Simulation summary

Crystal, Functional, Remark, "Adatom adsorption energy, E_ads = E(slab+atom) − E(slab) − E(atom) [eV]"
isolated Sn adatom on the bare TaC(100) surface, RPBE, the same calculation in r2SCAN+rVV10 missed its lab check on metal adatoms, -2.804
lone Re ad-atom on Ni(111), RPBE, the same calculation in r2SCAN+rVV10 missed its lab check on metal adatoms; functionals disagree on its spin, -3.640
one Hf atom adsorbed on O-covered TiN(111) (1 ML O at the positions of the next N plane), RPBE, the same calculation in r2SCAN+rVV10 missed its lab check on metal adatoms; an idealized termination, -5.748
lone Co ad-atom on Au(100), PBEsol, the same calculation in r2SCAN+rVV10 missed its lab check on metal adatoms, -4.021
a single Ga adatom on bare RuAl(110), RPBE, the same calculation in r2SCAN+rVV10 missed its lab check on metal adatoms, -3.166
isolated Cl adatom on the bare InP(110) surface, PBEsol, not checked against measurements, -2.490
a single Nb adatom on bare InAs(110), r2SCAN+rVV10, "this method missed its lab check on metal adatoms; the adatom is metastable, as it's lower once it enters or rearranges the surface; it lies within the top layers, so is no ordinary adatom; functionals disagree on its spin", -3.641
isolated Ag adatom on Cu(100) under 3% biaxial compressive strain, PBEsol, the same calculation in r2SCAN+rVV10 missed its lab check on metal adatoms, -2.762